Calculated properties

## HfO2(001) (monoclinic, hydroxylated, bridging OH at 7.6 nm⁻²), Cl atom (bonded to Si; one of 2 alike) of intact adsorbed SiCl4, adsorbed at a surface density of 0.95 × 10¹⁴ per cm²
r2SCAN on r2SCAN+rVV10 geometries results
Bader charge of Cl (ground state): -0.73 e
Bader charge of Cl (with the core hole, counting its charge): 0.02 e
adsorbate's gain of Bader electrons with the core hole (which overstates the charge transfer): 0.15
range of the initial-state Cl 2p3/2 shifts over the like atoms (highest less lowest): 0.20 eV

## reaction HI* → H* + I* on Ru(0001) precovered with 1.3 dmpd per nm², 1.59 nm² cell, dmpd: 2,4-dimethylpentadienyl
harmonic transition-state theory on rev-vdW-DF2 results
remark: this method missed its lab check on clean surfaces' barriers; the saddle is mainly another motion than the bond's breaking
log10 of the backward rate constant in s⁻¹ (300 °C, per site at unit coverages): -8.3

## a-In–Ga–Zn–O with cation ratio In:Ga:Zn = 2:1:3, Ga atom (with a share of the trapped electrons; neighbours O at 1.84, 1.92 and 1.95 Å; nearest metal In at 2.67 Å; 3.8 Å from the defect) at interstitial H (charge -1; as a hydroxyl; nearest metals In at 2.5 Å, In at 2.5 Å, Zn at 2.9 Å, In at 2.9 Å and Zn at 3.0 Å)
LAK on r2SCAN geometries results
remark: such values missed their lab check; a learned potential made the glass; metals trap two of the electrons, and in HSE06 such forms are almost never as stable as charge +1; includes a lasting rearrangement of the glass; the sign means little, as η is near 1
quadrupole coupling C_Q of ⁷¹Ga: -16.1 MHz
field-gradient asymmetry η: 0.90

## gaseous Zr(NMe2)3(OSiH3)⁺, doublet, cation of: tris(dimethylamido)(siloxo)zirconium
ωB97X-D3(BJ) results
largest N-Zr-O angle: 117 degrees

## amorphous In-Ga oxide (In:Ga = 1:5), O atom (bonded to 1 In and 2 Ga; 2.94 Å from the defect) at an O vacancy holding one H (charge -1; as H on metal; the missing O was bonded to 1 In and 2 Ga; nearest metals Ga at 1.3 Å, Ga at 1.8 Å, In at 2.4 Å, Ga at 3.1 Å and Ga at 3.6 Å)
LAK on r2SCAN geometries results
remark: such values missed their lab check; a learned potential made the glass; the structure isn't a minimum in HSE06; it may ionize in a larger cell; metals trap two of the electrons, and in HSE06 such forms are almost never as stable as charge +1
quadrupole coupling C_Q of ¹⁷O: 4.68 MHz

## adsorbate-free Mo(110), Cl atom (bonded to 3 Mo of the surface) of reacted SiH3Cl (split into SiH2 (on Mo), H (on Mo) and Cl (on Mo)), adsorbed at a surface density of 0.89 × 10¹⁴ per cm²
PBEsol ΔSCF on r2SCAN+rVV10 geometries results
remark: not checked against measurements; other products may be lower
core-level Cl 2p3/2 binding-energy shift (relative to Cl bonded to Si in gaseous SiH3Cl, after adding the adsorbate-free surface's work function): -2.11 eV

## a-In-Ga-O (cation ratio In:Ga = 1:1), O atom (bonded to 2 In and 2 Ga; 2.11 Å from the defect) at an O vacancy (charge +2; the missing O was bonded to 3 In and 1 Ga; nearest metals In at 2.0 Å, In at 2.1 Å, Ga at 2.3 Å, In at 2.5 Å and Ga at 3.3 Å)
DFT-r2SCAN results
remark: not checked against measurements; a learned potential made the glass; without the cell's charged background, about 0.2 eV higher per unit of positive charge; with the core hole its sign may differ
initial-state O 1s binding-energy shift (relative to its element's mean in the defect-free film): 0.64 eV
initial-state O 1s binding-energy shift (relative to the same atom without the defect): 0.69 eV

## N2H4* → 2 NH2* reaction on the (111) facet of Ir carrying 1.2 EtCp ligands per nm², supercell area of 1.61 nm²
optB88-vdW//rev-vdW-DF2 results
remark: not checked against measurements
reaction energy (each species adsorbed separately): -1.04 eV

## bond scission in MoCl4* giving MoCl3* + Cl* on Si-terminated tetragonal MoSi2(112) after adsorption of an additional 16.9 Si atoms nm⁻², supercell area of 1.24 nm²
r2SCAN+rVV10//rev-vdW-DF2 results
remark: the same calculation in rev-vdW-DF2 missed its lab check on clean surfaces' barriers; the layer has a lower arrangement that the search missed; the surface itself rearranges; counts from the reactant's rearranged layer; the barrier may be too low, as DFT didn't follow the whole path
energy of the transition state relative to the gas-phase reactant: -2.73 eV

## N(CH3)2 adsorbed on Al/Ru-terminated RuAl(110)
RPBE//rev-vdW-DF2 results
remark: the same calculation in rev-vdW-DF2 missed its lab check
formation energy (against CH4(g), NH3(g) and H2(g)): 2.53 eV

## Rh (rhodium) in Fm-3m, randomly placed Ta atoms on Rh sites, c = 2.9/100 per lattice site
LDA on PBEsol geometries results
density of states at the Fermi level: 1.2 states/(eV atom)

## fluorinated rutile SnO2(110), with 9.3 F per nm², reaction Sn(OiPr)2* + 2 F* → Sn vacancy + SnF2(OiPr)2(g) at a top Sn atom (originally bonded to 5 O and 1 F), 1.29 nm² cell
HSE06-D3(BJ)//r2SCAN+rVV10 results
remark: not checked against measurements; a state may be metastable; sensitive to the slab's thickness
desorption energy of the etch product: 3.64 eV

## hexagonal lanthanum oxide in P-3m1, vacancy–N defect pair (Vac_{La}–N_{O}), charge +4, at a 4-fold site of O, C1 symmetry, local vibrational mode: the 4th highest of 6
DFT-r2SCAN results
share of the mode's kinetic energy (on the defect's N): 0.78
share of the mode's kinetic energy (on an O 1.28 Å from the defect's N): 0.08
share of the mode's kinetic energy (on an O 1.24 Å from the defect's N, the higher in share of 2 such): 0.07
share of the mode's kinetic energy (on an O 1.24 Å from the defect's N, the lower in share of 2 such): 0.07
angle of the motion from the c axis (for the defect's N): 56 degrees

## sinoite (disilicon dinitride oxide), Bi at the Si position, charge 0, spin 1/2, about C1 symmetry, nucleus: Bi with 1 O at 2.10 Å and 3 N at 2.10 to 2.12 Å, part of the defect, 2.1 Å from the atom with the most spin
DD-PBE0 on HSE06 geometries results
remark: the isotropic part lacks core polarization
isotropic ²⁰⁹Bi hyperfine coupling a: 20135 MHz
axial ²⁰⁹Bi hyperfine coupling b (A∥ = a + 2b): 84.7 MHz

## hydroxylated m-ZrO2(-111) slab carrying 4.5 bridging OH groups per square nanometre, reaction O-H* + AlMe2(OiPr) → O-AlMe(OiPr)* + CH4 (first ligand exchange), cell area 1.33 nm²
r2SCAN+rVV10 results
highest occupied level of the slab (before the step, relative to vacuum): -6.53 eV
lowest unoccupied level of the slab (before the step, relative to vacuum): -2.10 eV
change in the cell's outward dipole (at the transition state, from the surface before the step): -0.06 e Å

## gaseous GaCl(NMe2)2, name: chlorobis(dimethylamido)gallium
binary-encounter-Bethe (BEB) theory on G0W0 levels//ωB97X-D3(BJ) results
remark: not checked against measurements
total electron-impact ionization cross section at 10 eV: 0.406 Å²
total electron-impact ionization cross section at 12 eV: 1.15 Å²
total electron-impact ionization cross section at 15 eV: 3.45 Å²
total electron-impact ionization cross section at 20 eV: 8.56 Å²
total electron-impact ionization cross section at 30 eV: 15.9 Å²
total electron-impact ionization cross section at 50 eV: 21.9 Å²

## free-standing wz-ZnO(0001) (bulk space group P6_3mc, thickness of 6 cation layers), (2×2) surface cell, NH2⁻ on the positive face and H⁺ on the negative face, 3 of each added per 36 Å²
PBEsol on r2SCAN+rVV10 geometries results
remark: not checked against measurements; the relaxation didn't fully converge; unsure, as the film's gap is nearly or fully closed in r2SCAN+rVV10; includes the effect of the field from its faces' net charge
excess energy per surface area (mean of both faces, relative to the crystal and free NH3 at 0 K): 0.924 J/m²
energy relative to the bulk wurtzite (P63mc) phase and free NH3 at 0 K: 173.7 meV per cation

## SiO2/Si(001) (model 3), Si atom (bonded to 1 H at 1.47 Å and 3 Si at 2.32 to 2.33 Å; bonded to the added H; 2.1 Å into the Si from the interface) at a Si vacancy with added 3 H (charge -1; 3.3 Å into the Si from the interface) in a stack
HSE06 ΔSCF results
remark: atoms' shifts narrowly missed their lab check; one small model of the interface; the frozen core made Si's shifts 12% too large in test molecules
core-level Si 2p binding-energy shift (relative to the same atom without the defect): -0.42 eV

## aqueous oxidation of the Si-H bond of SiH2(CH3)-H (a cluster model of hydrogen-rich SiC or SiCO) by peracetic acid, with 3 extra water molecules treated explicitly, 1 mol L⁻¹ etchant, oxidation via a multistep mechanism
ωB97M-V/SMD//B3LYP-D4 results
remark: this method missed its lab check
electronic energy of the reactant complex relative to the separated reactants: -20.9 kJ/mol
electronic energy of the first transition state relative to the separated reactants (Si-O forms): 74.8 kJ/mol
electronic energy of the intermediate relative to the separated reactants (adduct): 65.1 kJ/mol
electronic energy of the second transition state relative to the separated reactants (H-O forms, Si-H breaks, O-O breaks and H transfer): 102.0 kJ/mol
electronic energy of the product complex relative to the separated reactants: -468.3 kJ/mol

## atomic H adsorbed on Si-terminated C54-TiSi2(111) precovered with 1.7 C6H6 per nm², supercell area of 1.82 nm²
optB88-vdW//rev-vdW-DF2 results
remark: the same calculation in rev-vdW-DF2 missed its lab check on clean surfaces
formation energy (against H2(g)): -0.25 eV

## amorphous SiC:H dielectric whose H atomic fraction is 42% (represented by Si40C44H60), reaction Si-C + H2S → Si-SH + H-C of one molecule with one Si-C bond, bond length 1.89 Å, site chosen for a low product, attacked atom Si (4 C), leaving atom C (1 H, 3 Si, at 84°, 113° and 116° to the bond)
transition-state theory on r2SCAN+rVV10 results
remark: not checked against measurements; the glass is a bond-switching model; the highest of 2 saddles; rough, as the saddle's unstable mode wasn't resolved; no tunnelling or back reaction
log10 of the prefactor in s⁻¹ (including the zero-point term, 25 °C): 12.9
log10 of the rate constant in s⁻¹ (once the molecule is beside the bond, 400 °C): -0.2
log10 of the rate per bond in s⁻¹ (in equilibrium with the gas at 1 bar, 400 °C): -9.9
log10 of the prefactor in s⁻¹ (including the zero-point term, 400 °C): 12.7
log10 of the rate constant in s⁻¹ (once the molecule is beside the bond, 900 °C): 5.2
log10 of the rate per bond in s⁻¹ (in equilibrium with the gas at 1 bar, 900 °C): -3.5

## gas-phase dissociative electron attachment e⁻ + Co(CO)(NO)(NMe3) → Co(CO)(NMe3) + NO⁻
r2SCAN-D4//ωB97X-D3(BJ) results
remark: not checked against measurements
thermochemical threshold energy at 0 K: 2.04 eV

## α-quartz silica, Na–Hf defect pair (Na_{i}–Hf_{Si}), charge 0, spin 1/2, about C1 symmetry, nucleus: Hf with 4 O at 1.95 to 2.03 Å, part of the defect and with the most spin
DD-PBE0 on HSE06 geometries results
remark: this charge is never the stable one
net spin on the atom (in its Voronoi cell): 0.613 electrons

## reaction Ni(CH3CH(CH2)CH3)Cl* + H* → NiCl* + CH3CH(CH3)CH3* on Al-terminated Ni2Al3(10-11)
rev-vdW-DF2 results
remark: this method missed its lab check; the path may rise further; only an estimate, as no saddle converged
activation barrier from the separately adsorbed reactants: 1.01 eV

## Si (silicon) in Fd-3m, cleavage through a sheet of Sb on Si sites in the (100) plane, antimony sheet concentration 1.69/nm², equivalent to 1 in every 4 primitive planar cells, neutral supercell, split at an interlayer distance of 1.36 Å
DFT-r2SCAN results
remark: not checked against measurements
change in the rigid work of separation per Sb atom (from the pure crystal's): -3.11 eV
peak traction (in rigid separation): 31.5 GPa
relative change in the peak traction (from the pure crystal's): -6.6 %

## tetragonal SrTiO3 in I4/mcm, Co on Ti's site, net spin 2 μB at charge +1 and 1 μB at charge 0
DFT-HSE06 results
remark: the same atoms are lower as another defect; the spin is unsure; depends on the cell's size; may include a distortion of the host itself; such values missed their lab check
relaxation energy (charge +1, from the geometry of charge 0): 0.80 eV
Huang Rhys factor (charge +1, from the geometry of charge 0): 18
effective phonon energy (charge +1, along the +1/0 configuration coordinate): 34 meV
relaxation energy (charge 0, from the geometry of charge +1): 0.90 eV
Huang Rhys factor (charge 0, from the geometry of charge +1): 22
effective phonon energy (charge 0, along the +1/0 configuration coordinate): 31 meV

## a-InGaZnO4 (cooling rate 270 K/ps), O atom (neighbours Ga at 1.93 Å (which has 5 O), Zn at 2.03 Å (5 O), In at 2.12 Å (6 O), In at 2.28 Å (6 O)), defect-free quenched model 5 in its rearranged, lower-energy state, convolved with a 1 eV broadening function, energy axis calibrated on the observed ZnO peak
r2SCAN with a full core hole results
remark: such values missed their lab check; a learned potential made the glass
onset of the O K-edge absorption (where the cross-section reaches 0.25 Mb): 532.28 eV
centroid of the O K-edge absorption (over 528 to 548 eV): 538.54 eV
peak energy of the O K-edge absorption (1st of 2 peaks): 534.3 eV
peak energy of the O K-edge absorption (2nd of 2 peaks): 539.6 eV

## perovskite-type SrTiO3 in which barium replaces 6 of the strontium atoms and zirconium replaces 6 of the titanium atoms in 8 formula units, one SQS realization, zero-stress geometry, s.g. Cm
r2SCAN+rVV10 results
remark: not checked against measurements
mean bond length of Sr: 2.818 Å
shortest bond of Sr: 2.630 Å
effective coordination number of Sr: 10.6
largest displacement of Sr from its ideal site: 0.14 Å
mean bond length of Ba: 2.894 Å
shortest bond of Ba: 2.694 Å

## aqueous conversion of [Cd(C6H6O7)(H2O)3] (distorted octahedral, singlet, ligand bound by 1 alcohol OH and 2 carboxyl O, protonated at carboxyl O and coordinated alcohol O) to [Cd(C6H6O7)(H2O)5] (octahedral, singlet, ligand bound by 1 carboxyl O, protonated at alcohol O and carboxyl O), balanced by liquid water; ligand, in any protonation state: citrate
ωB97M-V/SMD//B3LYP-D4 with no outer waters results
remark: not checked against measurements
standard Gibbs energy change at 25 °C: 18.1 kJ/mol

## the aqueous cleavage of the Si-O bond of Si-OH at a corner of the cube Si8O12, whose other corners bear H (a cluster model of SiO2) by water (helped by H3PO4), 3 further explicit waters, etchant at 1 mol/L, associative path
ωB97M-V/SMD//B3LYP-D4 results
remark: this method missed its lab check
electronic energy of the reactant complex relative to the separated reactants: -51.2 kJ/mol
electronic energy of the first transition state relative to the separated reactants (Si-O forms and 2 H transfers): 20.4 kJ/mol
electronic energy of the second transition state relative to the separated reactants (Si-O breaks): 0.1 kJ/mol
electronic energy of the product complex relative to the separated reactants: -42.2 kJ/mol

## amorphous W36Si14N50 with one added Sb atom, inserted into the largest voids, then relaxed, average over sites
PBEsol on r2SCAN geometries results
remark: not checked against measurements; a learned potential made the glass; the glass settled further at some sites
solution energy (against bulk Sb): 0.89 eV

## gaseous CoHCl2I
PBE0-D3(BJ)//ωB97X-D3(BJ) results
remark: spin-contaminated; a species has a lower, rearranged form
energy of the quartet relative to the doublet: 5.2 kJ/mol